First-principles data

Task: estimate the r2SCAN+U+rVV10 result for a (001)-oriented surface of manganese molybdenum fluoride MnMo₂F₁₂ [P1̄, no. 2] (terminated by F over F and F).
Answer: surface formation energy 0.14 J m⁻²

Q: What does HSE06 hybrid DFT give for a Nb-for-Zr substitution (Nb_Zr) in sodium copper zirconium sulfide NaCuZrS₃ [Cmcm, no. 63]?
A: The trap level Et − Ev (+/0) is 0.63 eV, the trap depth Ec − Et (+/0) is 0.77 eV, the trap level Et − Ev (0/−) is 1.14 eV and the trap depth Ec − Et (0/−) is 0.27 eV.